DFT results

Compound & Symmetry & Case & Method & Result & experimental value \\
\hline
NiZnAs & F-43m & - & HSE12s & density of states within about 0.2 eV of the Fermi energy 0.324 states/eV per atom; mean Fermi velocity ⟨v_F⟩ 9.210 10⁵ m/s & - \\
Li2CaAg2P2 & R-3m & - & PBEsol & density of states within about 0.2 eV of the Fermi energy 0.132 states/eV per atom & - \\
Fe6InGe & P4/mmm & +3% shear strain between [110] and [001] & r2SCAN & density of states within about 0.2 eV of the Fermi energy 0.430 states/eV per atom; spin polarisation near the Fermi level 1.24 %; highest spin moment of any atom 2.641 μB & - \\
PdCuSn6 & R-3 & - & PBEsol & density of states within about 0.2 eV of the Fermi energy 0.407 states/eV per atom; G_H 16.36 GPa; VRH Young's modulus 45.50 GPa; C11 100.3 GPa; C12 66.09 GPa; C13 60.59 GPa & - \\
Ba2Si3Ge & Imm2 & - & PBEsol & density of states within about 0.2 eV of the Fermi energy 0.540 states/eV per atom & - \\
C40 TiSi2 & P6222 & +1.5% uniaxial strain along [1-100] & LDA & density of states within about 0.2 eV of the Fermi energy 0.416 states/eV per atom & - \\
V6CO2 & P-31m & - & mBEEF & density of states within about 0.2 eV of the Fermi energy 0.778 states/eV per atom & - \\
MoCoGe & P63mc & at 6 GPa & mBEEF & density of states within about 0.2 eV of the Fermi energy 0.960 states/eV per atom & - \\
Ca2PdAu3Cd2 & P3m1 & - & LAK & density of states within about 0.2 eV of the Fermi energy 0.351 states/eV per atom & - \\
Pd3SeS5 & R3 & (0001)-plane biaxial strain: +2% & r2SCAN+D3(BJ) & density of states within about 0.2 eV of the Fermi energy 0.314 states/eV per atom; energy relative to the unstrained structure 7.922 meV/atom; ⟨σ_∥⟩ (tension positive) 3.509 GPa & - \\
Hf2Ta2C3 & C2/m & - & SG4 & density of states within about 0.2 eV of the Fermi energy 0.283 states/eV per atom & - \\
Cu3Au-type Ni3In & - & [001]–[110] shear strain: +4.5% & LDA & density of states within about 0.2 eV of the Fermi energy 1.392 states/eV per atom; mean Fermi velocity ⟨v_F⟩ 1.976 10⁵ m/s; highest spin moment of any atom 0.000 μB; spin polarisation near the Fermi level -27.96 %; energy relative to the unstrained structure 8.588 meV/atom; τ_shear 4.976 GPa & - \\
Hf3Ga2 & P4/mbm & - & MS1 & density of states within about 0.2 eV of the Fermi energy 1.020 states/eV per atom & - \\
MgZr2Mo & P4/mmm & - & r2SCAN & density of states within about 0.2 eV of the Fermi energy 0.895 states/eV per atom; mean Fermi velocity ⟨v_F⟩ 3.360 10⁵ m/s & - \\
La2Pd3CuIn4 & P-4m2 & - & PBEsol & density of states within about 0.2 eV of the Fermi energy 0.672 states/eV per atom & - \\
AlB2 & P6/mmm & uniaxial [1-100] strain of -1% & PBEsol & density of states within about 0.2 eV of the Fermi energy 0.124 states/eV per atom; energy relative to the unstrained structure 1.545 meV/atom; σ_uniaxial (tensile > 0) -5.834 GPa & - \\
V5RuGe2 & P-4m2 & uniaxial [100] strain of -2.4% & WC & density of states within about 0.2 eV of the Fermi energy 0.559 states/eV per atom & - \\
Ca2Mo2NO5 & P4/mmm & - & vdW-DF3-opt1 & density of states within about 0.2 eV of the Fermi energy 0.235 states/eV per atom & - \\
NbAu & P4/mmm & -1% biaxial strain in the (001) plane & HSE06 & density of states within about 0.2 eV of the Fermi energy 0.612 states/eV per atom; mean Fermi velocity ⟨v_F⟩ 6.792 10⁵ m/s; ⟨σ_∥⟩ (tension positive) -3.252 GPa & - \\
Yb2PdPtSb2 & P-4m2 & - & HSEsol & density of states within about 0.2 eV of the Fermi energy 0.576 states/eV per atom & - \\
Pd2Ga & C2/m & - & PBEsol & density of states within about 0.2 eV of the Fermi energy 0.279 states/eV per atom; G_H 49.39 GPa; VRH Young's modulus 135.4 GPa; ν_H 0.370; longitudinal sound velocity v_l (polycrystalline) 4.700 km s⁻¹; transverse acoustic velocity v_T in polycrystalline form 2.133 km s⁻¹ & - \\
TiTe3 & P4/mmm & (110)-plane biaxial strain: +1% & SCAN+rVV10 & density of states within about 0.2 eV of the Fermi energy 0.469 states/eV per atom; mean Fermi velocity ⟨v_F⟩ 8.206 10⁵ m/s; spin polarisation near the Fermi level 44.82 %; highest spin moment of any atom 1.652 μB; energy relative to the unstrained structure 2.823 meV/atom; ⟨σ_∥⟩ (tension positive) 1.607 GPa & - \\
beta-brass (CuZn) & Pm-3m & - & WC & density of states within about 0.2 eV of the Fermi energy 0.244 states/eV per atom; mean Fermi velocity ⟨v_F⟩ 12.97 10⁵ m/s & - \\
Hf3CrN4 & R-3m & - & r2SCAN & density of states within about 0.2 eV of the Fermi energy 0.273 states/eV per atom; spin polarisation near the Fermi level -13.55 %; highest spin moment of any atom 2.399 μB & - \\
CrRePt6 & P4/mmm & - & PBEsol+SOC & density of states within about 0.2 eV of the Fermi energy 0.968 states/eV per atom; highest spin moment of any atom 3.083 μB; maximum absolute local orbital moment 0.093 μB & - \\
TaCu & Pm-3m & - & OFR2 & density of states within about 0.2 eV of the Fermi energy 0.438 states/eV per atom; mean Fermi velocity ⟨v_F⟩ 3.365 10⁵ m/s & - \\
NpS & Fm-3m & - & HSE06 & density of states within about 0.2 eV of the Fermi energy 0.942 states/eV per atom; spin polarisation near the Fermi level 50.53 %; highest spin moment of any atom 3.493 μB & ordered moment = 0.9 μB (for Np, 4.2 K) \\
Ta3Nb2Pt & Cmmm & - & LAK & density of states within about 0.2 eV of the Fermi energy 0.713 states/eV per atom & - \\
KCaSn2O6 & Cmmm & - & r2SCAN & density of states within about 0.2 eV of the Fermi energy 0.634 states/eV per atom & - \\
Ir3AgCu2 & P3m1 & -0.5% biaxial strain in the (10-10) plane & r2SCAN & density of states within about 0.2 eV of the Fermi energy 0.794 states/eV per atom; energy relative to the unstrained structure 0.985 meV/atom; ⟨σ_∥⟩ (tension positive) -2.080 GPa & - \\
C3Si2 & Imma & - & PBEsol & density of states within about 0.2 eV of the Fermi energy 0.107 states/eV per atom & - \\
Hf2Fe7 & C2/m & - & N12 & density of states within about 0.2 eV of the Fermi energy 0.972 states/eV per atom; spin polarisation near the Fermi level -31.99 %; highest spin moment of any atom 2.185 μB & - \\